Relaxed structures from a DFT study of interstitial H near the interface of GeO2 on Ge(111)

They can include metastable forms and reference structures, such as a clean host or a free molecule. Learned potentials proposed many of the starting structures, and made any amorphous part.

A periodic cell (Ge238H9O128, charge +1), relaxed in HSE06:
375
Lattice="10.0349 10.4286 0 -14.0489 10.4286 0 0.332 0.7601 27.855" pbc="T T T"
Ge -9.926 10.587 0.826
Ge 2.182 10.631 0.822
Ge -7.87 14.107 0.805
Ge 4.172 14.108 0.839
Ge 2.09 3.636 0.938
Ge -7.933 7.218 0.878
Ge 4.111 7.226 0.884
Ge 0.078 14.065 0.943
Ge -0.002 7.16 0.997
Ge -2.129 10.715 1.02
Ge -2.008 17.577 1.007
Ge -0.091 0.296 1.08
Ge -1.959 3.716 1.125
Ge -3.96 14.171 1.113
Ge -3.859 7.239 1.216
Ge -5.914 10.67 1.181
Ge -5.865 17.661 1.206
Ge 6.128 10.748 1.324
Ge 0.029 9.555 1.524
Ge -5.942 6.025 1.638
Ge 2.102 6.029 1.619
Ge -12.028 9.528 1.601
Ge -9.901 12.938 1.602
Ge 2.141 12.957 1.636
Ge -7.95 16.449 1.629
Ge 0.099 16.454 1.629
Ge -7.962 9.477 1.779
Ge 4.097 9.48 1.804
Ge -1.938 13.006 1.829
Ge 0.077 2.591 1.862
Ge -5.954 13.006 1.864
Ge -1.916 6.005 1.979
Ge -3.961 9.508 2.046
Ge 8.087 9.505 2.047
Ge 6.074 13.067 1.993
Ge -3.927 16.442 1.996
Ge -5.936 6.023 4.138
Ge 2.086 6.027 4.113
Ge -11.974 9.522 4.128
Ge 0.075 9.537 4.079
Ge -9.924 12.961 4.107
Ge 2.117 12.971 4.131
Ge -7.944 16.447 4.127
Ge 0.083 16.452 4.119
Ge -7.948 9.51 4.23
Ge 0.093 2.575 4.293
Ge 4.098 9.513 4.251
Ge -5.953 13.018 4.298
Ge -1.918 12.992 4.267
Ge -1.91 6.022 4.393
Ge -3.937 9.508 4.436
Ge 8.105 9.509 4.441
Ge 6.087 13.068 4.399
Ge -3.917 16.447 4.404
Ge 4.093 4.86 4.939
Ge -9.971 8.343 4.987
Ge 2.063 8.349 4.976
Ge -11.93 11.826 5.007
Ge -7.953 11.829 5.042
Ge 0.109 11.826 5
Ge 2.092 15.297 4.957
Ge 0.133 4.883 5.093
Ge -5.971 8.31 5.072
Ge 6.074 8.307 5.075
Ge -1.878 8.371 5.098
Ge 4.087 11.836 5.068
Ge -3.935 11.863 5.097
Ge 8.109 11.869 5.116
Ge -5.979 15.329 5.105
Ge -1.871 15.301 5.079
Ge -3.895 18.794 5.127
Ge -3.971 4.946 5.16
Ge 4.085 4.859 7.41
Ge 2.083 15.292 7.426
Ge 0.117 4.866 7.533
Ge -9.959 8.338 7.47
Ge -5.963 8.319 7.523
Ge 2.072 8.341 7.46
Ge 6.078 8.32 7.523
Ge -11.937 11.824 7.482
Ge -7.945 11.835 7.491
Ge 0.1 11.823 7.477
Ge 4.092 11.839 7.514
Ge -3.936 11.856 7.527
Ge 8.11 11.857 7.545
Ge -1.884 15.291 7.517
Ge -3.97 4.918 7.595
Ge -1.908 8.357 7.558
Ge -5.98 15.324 7.551
Ge -3.914 18.784 7.58
Ge 0.087 0.27 8.325
Ge 2.127 3.709 8.335
Ge -1.931 3.758 8.322
Ge -7.968 7.153 8.312
Ge 0.097 7.176 8.332
Ge 4.066 7.153 8.291
Ge -9.933 10.666 8.288
Ge -5.938 10.656 8.286
Ge -1.924 10.693 8.309
Ge 2.101 10.664 8.291
Ge 6.103 10.658 8.294
Ge 0.122 14.137 8.331
Ge -7.996 14.151 8.322
Ge -3.934 14.185 8.291
Ge 4.05 14.158 8.345
Ge -1.902 17.597 8.334
Ge -3.947 7.226 8.406
Ge -5.957 17.636 8.379
Ge -9.911 10.667 10.736
Ge -5.927 10.653 10.733
Ge 2.125 10.664 10.739
Ge 6.113 10.658 10.741
Ge -3.945 14.192 10.724
Ge 2.134 3.717 10.808
Ge -1.948 3.765 10.761
Ge -7.956 7.135 10.777
Ge 4.08 7.135 10.755
Ge 0.09 7.161 10.771
Ge -1.931 10.701 10.756
Ge 10.117 10.713 10.773
Ge -8.015 14.143 10.782
Ge 0.127 14.147 10.802
Ge 4.027 14.153 10.806
Ge -1.904 17.58 10.775
Ge -3.969 7.211 10.88
Ge -5.977 17.629 10.851
Ge -11.937 9.507 11.422
Ge 0.1 9.509 11.433
Ge -5.964 13 11.435
Ge 0.075 2.634 11.55
Ge -7.919 9.458 11.522
Ge 4.122 9.454 11.512
Ge -1.931 13.046 11.515
Ge 6.065 12.997 11.482
Ge -1.929 6.067 11.641
Ge 8.121 9.544 11.627
Ge -3.922 9.552 11.648
Ge -3.939 16.488 11.61
Ge -5.984 6.012 11.731
Ge 2.087 6.033 11.672
Ge -9.959 12.931 11.721
Ge 2.08 12.931 11.712
Ge -7.995 16.434 11.689
Ge 0.091 16.452 11.699
Ge -11.939 9.473 13.812
Ge 0.101 9.475 13.825
Ge -5.97 13.027 13.836
Ge 4.175 9.413 13.948
Ge 6.062 13.024 13.898
Ge -1.934 13.072 13.944
Ge 0.088 2.693 13.991
Ge -7.881 9.429 13.957
Ge -1.967 6.057 14.102
Ge -3.908 9.57 14.127
Ge 8.142 9.559 14.103
Ge -3.986 16.464 14.064
Ge -6.011 5.953 14.246
Ge 2.058 6.064 14.162
Ge -9.976 12.848 14.249
Ge 2.057 12.858 14.23
Ge -8.026 16.366 14.191
Ge 0.046 16.476 14.2
Ge -12.13 11.707 14.734
Ge -7.815 11.717 14.725
Ge -0.084 11.71 14.738
Ge 4.192 11.689 14.74
Ge -3.967 11.973 14.684
Ge 8.092 11.971 14.672
Ge -3.853 18.813 14.742
Ge -3.934 4.833 14.842
Ge -1.849 8.41 14.782
Ge -9.951 8.459 14.784
Ge 2.1 8.461 14.779
Ge -5.958 15.25 14.797
Ge -5.873 8.329 14.894
Ge 6.186 8.295 14.862
Ge -2.003 15.338 14.911
Ge 3.952 4.737 15.024
Ge 0.031 4.974 14.987
Ge 1.963 15.157 15.07
H -3.733 4.686 16.344
O -7.179 11.195 16.313
H -5.806 15.094 16.304
O 4.618 11.043 16.39
O -12.811 11.448 16.379
O -0.696 11.47 16.405
O -4.069 12.587 16.361
O 7.911 12.55 16.375
O -1.437 8.59 16.527
O -10.084 8.934 16.519
O 1.963 8.91 16.525
O -3.463 18.968 16.496
O 6.526 8.298 16.632
O -5.575 8.394 16.671
O 3.659 4.453 16.763
O 1.789 14.724 16.8
O -8.007 7.274 17.255
O 4.076 7.304 17.294
Ge -1.288 10.118 17.346
Ge -1.762 15.62 17.349
Ge -3.289 20.49 17.31
Ge 0.266 5.321 17.458
O -5.728 5.728 17.633
O -0.531 16.842 17.555
O 4.511 13.449 17.683
O -7.801 16.066 17.704
Ge -6.37 7.343 17.806
Ge 5.729 7.298 17.811
Ge -9.592 7.807 17.762
Ge 2.507 7.864 17.806
O 1.439 6.533 17.932
O 9.153 10.442 17.919
O -2.895 10.489 17.933
Ge 4.933 11.789 17.897
Ge -3.88 11.928 17.947
Ge 8.195 11.882 17.927
Ge -7.07 11.677 17.963
O -7.799 13.266 18.008
O -0.853 14.261 18.025
O 1.134 3.907 18.113
Ge 2.882 3.821 18.17
Ge 0.874 14.248 18.191
O -1.171 5.803 18.335
O -10.793 12.551 18.344
O -3.087 16.181 18.341
O -12.145 9.935 18.586
O -0.129 9.989 18.647
O 6.565 11.538 18.563
O -5.459 11.614 18.604
O 1.247 12.581 18.587
O -5.516 14.722 18.698
Ge -7.249 14.752 18.704
Ge 4.802 14.857 18.663
O -7.944 10.476 18.839
O -3.525 4.453 18.938
O -3.082 13.15 18.898
O -1.167 2.638 19.004
O 4.083 11.085 19.222
O -5.428 17.461 19.22
Ge -4.486 15.984 19.32
Ge -2.497 5.769 19.444
O -3.432 7.249 19.404
O 5.993 7.951 19.417
O -9.576 8.34 19.41
O 2.721 8.535 19.398
Ge -11.5 11.347 19.393
O 3.496 4.724 19.542
O -6.206 7.795 19.471
O 1.381 15.249 19.54
Ge 0.419 11.382 19.555
Ge -8.914 9.805 20.096
H 6.226 11.452 20.056
Ge 3.111 10.026 20.17
O 4.061 14.668 20.226
O -12.8 11.981 20.33
O -7.834 14.826 20.343
Ge -6.529 18.261 20.282
Ge -0.159 2.519 20.422
Ge -4.704 7.968 20.366
O 8.207 9.441 20.448
O -4.438 9.675 20.435
O -10.252 10.848 20.489
O -0.93 11.924 20.482
Ge -2.319 12.957 20.456
O 1.658 10.817 20.651
Ge -9.486 14.986 20.894
Ge 2.463 14.974 20.866
O 0.313 4.048 21.05
O -4.222 15.711 21.005
O -2.077 5.497 21.1
O 6.2 11.343 21.068
O -1.751 14.459 21.108
H 5.407 10.773 21.331
O -3.617 12.317 21.426
O -8.005 9.562 21.545
O -1.184 1.668 21.584
O 4.141 9.833 21.604
Ge 7.856 10.712 21.556
O 0.405 6.756 21.672
O -1.921 17.202 21.661
O 4.572 6.03 21.819
Ge -4.194 10.723 21.797
O 2.538 16.402 21.838
O -6.775 17.501 21.831
Ge -0.557 5.298 21.929
O -4.888 7.165 21.912
O 1.994 13.633 21.878
O -9.9 13.662 21.936
Ge -2.735 15.664 21.925
O -2.076 19.963 22.453
O 0.134 9.536 22.569
O -2.865 9.953 22.626
O -5.665 10.839 22.708
Ge 5.89 6.612 22.799
Ge -1.45 18.375 22.84
Ge -6.25 6.624 22.866
Ge 0.774 7.945 22.872
O 2.502 8.043 23.045
O 0.269 18.371 22.994
Ge -8.35 8.94 23.139
O 7.52 10.06 23.085
O -12.024 12.357 23.134
Ge 3.899 9.045 23.197
H -0.787 4.932 23.372
O 0.071 12.273 23.405
H -3.015 15.342 23.37
Ge -10.686 13.417 23.461
Ge 1.397 13.399 23.491
O 5.262 8.043 23.57
H -5.469 11.067 23.626
O -7.017 7.957 23.683
Ge -12.332 10.744 23.696
Ge 0.017 10.62 23.935
O -5.762 5.402 24.048
O -7.715 15.828 24
O 2.776 4.477 24.161
O 0.811 14.885 24.183
O -3.961 21.214 24.152
O -0.066 7.483 24.327
Ge -2.871 9.76 24.336
Ge 8.663 9.84 24.382
O -8.486 10.166 24.363
O 3.99 10.287 24.409
O -2.209 17.975 24.359
O -5.13 18.57 24.537
O -3.206 8.084 24.565
O 2.646 12.782 24.559
O -9.609 12.726 24.651
O -1.352 10.316 24.936
O 1.315 10.277 25.05
O -11.257 10.409 25.038
O -4.081 10.809 25.027
Ge -9.651 11.084 25.27
Ge 2.774 11.191 25.286
O -1.838 3.048 25.66
O 7.783 10.512 25.685
O -3.972 13.511 25.716
Ge 2.932 5.091 25.786
Ge -5.907 5.475 25.803
Ge 0.458 6.829 25.835
Ge 0.899 15.537 25.795
Ge -7.866 15.916 25.756
O -4.847 16.13 25.789
O 0.144 17.106 25.793
Ge -1.585 17.275 25.81
O -2.852 5.678 25.858
O 2.188 6.665 25.858
O -2.145 15.629 25.924
O -0.124 5.195 25.953
Ge -3.532 7.264 26.046
Ge -5.504 17.717 26.005
O -7.223 17.481 26.2
O 4.534 5.534 26.256
O -5.243 7.021 26.27
O 2.485 15.967 26.326
Ge -3.907 11.899 26.378
Ge -1.664 4.571 26.537
Ge 8.166 11.967 26.541
Ge -3.688 15.034 26.538
O -9.242 11.082 26.941
O -7.209 14.73 26.874
O 4.794 14.708 26.907
O 2.341 4.029 27.027
O 3.099 11.32 26.971
O 0.293 14.476 27.032
O -0.058 7.874 27.103
O -2.046 18.308 27.112
O -0.279 1.319 27.241
H -7.619 8.111 27.215
H 4.428 8.127 27.219
O -2.38 11.702 27.197
O -5.349 11.521 27.272
O -3.064 8.288 27.355
O -5.008 18.659 27.359
O 6.725 12.036 27.499

A periodic cell (Ge238H9O128, net moment 1 μB), relaxed in HSE06:
375
Lattice="10.0349 10.4286 0 -14.0489 10.4286 0 0.332 0.7601 27.855" pbc="T T T"
Ge -9.87 10.618 0.8
Ge -7.876 14.089 0.828
Ge 4.168 14.103 0.828
Ge -7.943 7.207 0.875
Ge 4.092 7.207 0.888
Ge 2.166 10.657 0.879
Ge -0.155 0.276 0.976
Ge 2.097 3.596 0.962
Ge -0.022 7.129 1
Ge -2.131 10.71 1.017
Ge 0.082 14.048 0.963
Ge -2.025 17.568 0.987
Ge -1.963 3.731 1.143
Ge -3.949 14.162 1.142
Ge -3.876 7.258 1.223
Ge -5.914 10.648 1.172
Ge 6.105 10.645 1.192
Ge -5.882 17.68 1.226
Ge -12.034 9.545 1.485
Ge 0.019 9.537 1.514
Ge -5.948 6.02 1.632
Ge 2.088 5.999 1.611
Ge -7.954 16.441 1.621
Ge 0.084 16.445 1.614
Ge -9.892 12.93 1.661
Ge 2.143 12.969 1.689
Ge 0.061 2.555 1.822
Ge -7.959 9.461 1.792
Ge 4.071 9.457 1.824
Ge -1.932 12.993 1.849
Ge -5.95 12.988 1.86
Ge 6.077 12.987 1.874
Ge -1.942 6.014 1.999
Ge -3.939 16.445 1.994
Ge -3.961 9.517 2.066
Ge 8.07 9.512 2.061
Ge -5.944 6.012 4.129
Ge 2.08 6.011 4.104
Ge -11.977 9.525 4.056
Ge 0.069 9.521 4.075
Ge -9.924 12.954 4.144
Ge -7.951 16.435 4.122
Ge 0.072 16.448 4.106
Ge -7.948 9.498 4.238
Ge 2.115 12.976 4.165
Ge 0.088 2.55 4.26
Ge 4.092 9.493 4.262
Ge -5.953 13.003 4.295
Ge -1.916 12.984 4.281
Ge 6.083 13.003 4.306
Ge -1.926 6.012 4.404
Ge 8.105 9.505 4.447
Ge -3.929 16.442 4.399
Ge -3.936 9.507 4.452
Ge 4.089 4.859 4.948
Ge -9.986 8.341 4.965
Ge 2.055 8.331 4.977
Ge -11.938 11.81 4.997
Ge 0.107 11.812 5.008
Ge 2.079 15.304 4.964
Ge -3.983 4.891 5.109
Ge 0.126 4.864 5.066
Ge -5.969 8.299 5.074
Ge 6.075 8.292 5.075
Ge -1.881 8.362 5.11
Ge -7.949 11.817 5.054
Ge 4.086 11.82 5.064
Ge -3.935 11.861 5.109
Ge 8.107 11.859 5.104
Ge -5.987 15.318 5.102
Ge -1.879 15.299 5.077
Ge -3.886 18.792 5.102
Ge 4.083 4.86 7.414
Ge 2.073 15.299 7.427
Ge 0.121 4.861 7.506
Ge -9.972 8.34 7.453
Ge -5.967 8.315 7.522
Ge 2.069 8.335 7.461
Ge 6.078 8.312 7.521
Ge -11.945 11.817 7.476
Ge -7.943 11.831 7.499
Ge 0.098 11.818 7.484
Ge 4.097 11.833 7.506
Ge -3.936 11.858 7.536
Ge 8.108 11.858 7.531
Ge -5.982 15.32 7.548
Ge -1.888 15.292 7.517
Ge -3.977 4.892 7.553
Ge -1.907 8.353 7.566
Ge -3.913 18.783 7.559
Ge 0.081 0.262 8.317
Ge 2.125 3.706 8.327
Ge -1.926 3.761 8.29
Ge -7.979 7.16 8.309
Ge 0.097 7.165 8.333
Ge 4.065 7.15 8.3
Ge -9.938 10.663 8.282
Ge -5.935 10.653 8.289
Ge -1.927 10.691 8.319
Ge 2.104 10.661 8.286
Ge 6.109 10.651 8.282
Ge 0.117 14.137 8.335
Ge -7.997 14.151 8.324
Ge -3.937 14.189 8.299
Ge 4.041 14.154 8.329
Ge -1.908 17.599 8.332
Ge -3.949 7.206 8.378
Ge -5.954 17.634 8.376
Ge -1.932 3.778 10.721
Ge -9.912 10.669 10.73
Ge -5.922 10.658 10.732
Ge 2.13 10.669 10.732
Ge 6.125 10.66 10.723
Ge -3.947 14.202 10.733
Ge 2.137 3.724 10.801
Ge -7.967 7.146 10.774
Ge 4.077 7.139 10.764
Ge 0.097 7.156 10.775
Ge -1.932 10.706 10.765
Ge 10.112 10.704 10.764
Ge -8.016 14.149 10.781
Ge 0.127 14.153 10.809
Ge 4.023 14.153 10.785
Ge -1.91 17.588 10.775
Ge -3.969 7.203 10.855
Ge -5.977 17.632 10.852
Ge -11.936 9.513 11.428
Ge 0.104 9.511 11.425
Ge -5.967 13.006 11.438
Ge 6.083 13.013 11.414
Ge 0.078 2.628 11.517
Ge -7.914 9.471 11.518
Ge 4.133 9.467 11.5
Ge -1.933 13.056 11.523
Ge -1.933 6.067 11.63
Ge -3.924 9.543 11.643
Ge 8.118 9.543 11.645
Ge -3.941 16.498 11.628
Ge -5.989 6.014 11.703
Ge 2.091 6.033 11.7
Ge -9.958 12.933 11.711
Ge 2.083 12.933 11.717
Ge -7.995 16.438 11.697
Ge 0.081 16.464 11.704
Ge -11.939 9.49 13.819
Ge 0.099 9.489 13.816
Ge -5.972 13.037 13.839
Ge 6.075 13.049 13.808
Ge 0.072 2.663 13.946
Ge 4.176 9.445 13.929
Ge -7.871 9.45 13.952
Ge -1.937 13.094 13.953
Ge -1.974 6.05 14.091
Ge -3.914 9.559 14.124
Ge 8.124 9.562 14.13
Ge -3.987 16.485 14.087
Ge -6.023 5.953 14.212
Ge 2.033 6.079 14.203
Ge -9.977 12.869 14.234
Ge 2.065 12.864 14.242
Ge -8.03 16.375 14.204
Ge 0.025 16.508 14.206
Ge -12.125 11.728 14.728
Ge -7.817 11.734 14.745
Ge -0.089 11.724 14.732
Ge 4.24 11.736 14.7
Ge -3.97 11.97 14.67
Ge 8.068 11.977 14.658
Ge -3.951 4.829 14.807
Ge -1.845 8.406 14.763
Ge -9.937 8.498 14.788
Ge 2.11 8.501 14.765
Ge -5.958 15.259 14.809
Ge -3.851 18.841 14.765
Ge -5.882 8.314 14.891
Ge 6.157 8.305 14.885
Ge -2.011 15.354 14.948
Ge 3.946 4.75 15.037
Ge 0.004 4.919 14.951
Ge 1.941 15.179 15.034
O -2.084 2.16 16.333
H -3.795 4.642 16.311
O -7.19 11.235 16.343
O 4.966 11.272 16.268
O -4.117 12.562 16.347
H -5.803 15.091 16.316
O -12.767 11.5 16.386
O -0.759 11.489 16.377
O -1.432 8.594 16.501
O -9.95 9.052 16.503
O 2.133 9.076 16.471
O -3.424 19.031 16.502
O -5.61 8.326 16.668
O 6.414 8.286 16.663
O 3.726 4.313 16.753
O 1.736 14.795 16.761
O -8.041 7.213 17.319
O 3.974 7.162 17.288
Ge -1.302 10.12 17.326
Ge -3.291 20.558 17.325
Ge 0.225 5.316 17.388
O 1.263 6.716 17.392
Ge -1.794 15.723 17.388
O -0.692 17.074 17.425
O -5.742 5.663 17.696
Ge 2.452 7.906 17.733
O -7.786 16.031 17.674
Ge 5.627 7.224 17.802
Ge -6.387 7.28 17.826
Ge -9.592 7.887 17.76
O -2.921 10.456 17.898
O 9.135 10.475 17.886
Ge 5.012 11.751 17.923
Ge -3.878 11.912 17.93
Ge 8.183 11.934 17.914
Ge -7.065 11.705 17.998
O 4.35 13.36 17.972
O -7.755 13.3 18.081
O -0.826 14.458 18.143
Ge 2.928 3.892 18.226
O 1.205 4.096 18.199
Ge 0.903 14.305 18.193
O -1.16 5.853 18.305
O -3.152 16.277 18.337
O -10.849 12.628 18.531
O 1.202 12.613 18.464
O -12.161 10.008 18.615
O -0.128 10.004 18.607
O -5.447 11.623 18.625
O 6.609 11.658 18.61
O 4.026 10.606 18.739
O -0.982 2.718 18.81
O -3.014 13.131 18.822
Ge -7.239 14.797 18.779
Ge 4.824 14.823 18.765
O -3.485 4.436 18.926
O -7.971 10.53 18.875
O -5.507 14.841 18.856
O -3.452 7.236 19.316
O -5.475 17.635 19.303
Ge -2.481 5.782 19.41
O 5.812 7.749 19.445
O -9.592 8.391 19.418
O 2.486 8.428 19.379
Ge -4.513 16.174 19.393
O 3.579 4.871 19.53
O -6.202 7.815 19.467
Ge -11.585 11.393 19.521
Ge 0.475 11.395 19.488
O 1.51 15.273 19.526
Ge -8.948 9.857 20.123
Ge 3.142 9.906 20.053
Ge 7.335 7.935 20.294
Ge -4.677 7.962 20.324
O 7.619 9.646 20.318
Ge -0.263 2.542 20.39
O -4.365 9.659 20.409
O -0.857 11.954 20.443
Ge -2.26 12.966 20.389
O 4.163 14.811 20.378
O -7.847 14.861 20.413
O 1.111 1.49 20.461
O 1.774 10.885 20.512
O -10.296 10.864 20.562
Ge -9.501 15.049 20.949
Ge 2.515 15.026 20.916
O -1.727 14.482 21.031
O 0.289 4.035 21.056
O -2.023 5.629 21.069
O -4.11 15.966 21.06
O 8.453 12.311 21.326
O -3.558 12.317 21.356
O -8.008 9.594 21.55
O 4.083 9.577 21.454
O 0.542 6.707 21.743
H 4.796 10.207 21.669
Ge 7.832 10.73 21.654
O -1.604 17.166 21.695
Ge -4.112 10.723 21.755
Ge -0.533 5.318 21.924
O -4.82 7.136 21.862
O -10.068 13.677 21.868
O 1.994 13.671 21.877
Ge -2.602 15.721 21.904
O 2.54 16.443 21.916
O -6.829 17.597 21.86
O 4.569 5.994 22.005
O 6.255 10.941 22.377
O 0.347 9.474 22.634
O 9.053 9.916 22.58
O -2.776 9.978 22.6
O -1.844 19.939 22.572
O -5.59 10.837 22.655
Ge -6.167 6.644 22.856
Ge 5.922 6.637 22.898
Ge -1.234 18.336 22.91
Ge 0.93 7.861 22.977
O -9.574 7.985 23.25
Ge -8.174 9.02 23.186
O 2.631 7.911 23.285
H 6.255 11.031 23.337
O -11.986 12.246 23.333
H -2.874 15.359 23.342
H -0.845 4.947 23.35
O 0.15 12.216 23.412
Ge -10.683 13.391 23.463
Ge 1.435 13.385 23.492
H -5.411 11.08 23.573
O -6.821 8.037 23.666
O 5.4 8.019 23.807
Ge -12.055 10.611 23.917
O -5.686 5.423 24.046
Ge 0.139 10.57 23.973
O -7.585 15.805 24.037
O 2.715 4.413 24.19
O 0.797 14.845 24.209
Ge -2.802 9.783 24.308
O -2.125 17.888 24.347
Ge -4.966 20.208 24.292
O -0.057 7.425 24.364
Ge 3.832 8.522 24.442
O -8.128 10.306 24.368
O 2.72 12.815 24.543
O -3.233 8.129 24.563
O 4.076 10.305 24.587
O -9.455 12.803 24.57
O -5.286 18.536 24.576
O -1.266 10.255 24.93
O -3.437 20.767 24.86
O 7.88 10.846 24.958
O -4.001 10.861 24.975
O -10.818 10.331 25.115
O 1.385 10.325 25.175
Ge -9.317 11.197 25.274
Ge 2.844 11.269 25.361
O -2.132 3.078 25.761
Ge 2.925 5.01 25.808
Ge -5.874 5.483 25.792
O -4.059 13.512 25.768
Ge 0.922 15.485 25.82
Ge -7.85 15.86 25.77
Ge -1.584 17.192 25.829
O -0.171 5.069 25.945
O -2.836 5.762 25.893
Ge 0.395 6.713 25.864
O -2.147 15.545 25.913
O -4.838 16.168 25.914
O 0.143 17.039 25.912
O 2.123 6.551 25.982
Ge -3.549 7.333 26.056
Ge -5.557 17.735 26.075
O 4.519 5.565 26.157
O -5.251 7.037 26.295
O 2.513 15.951 26.302
Ge -3.901 11.886 26.377
Ge 8.046 11.874 26.358
O -7.246 17.398 26.351
Ge -1.742 4.575 26.582
Ge -3.69 15.019 26.58
O -7.272 14.645 26.897
O 4.821 14.712 26.9
O -8.95 11.33 26.956
O 3.088 11.534 27.048
O 2.418 3.923 27.061
O -0.153 7.747 27.131
O 0.349 14.41 27.062
O -2.139 18.202 27.113
H -7.628 8.114 27.212
H 4.389 8.125 27.218
O -2.368 11.728 27.195
O 9.588 11.713 27.168
O -5.32 11.413 27.265
O 6.646 11.411 27.279
O -3.106 8.366 27.368
O -5.112 18.789 27.37
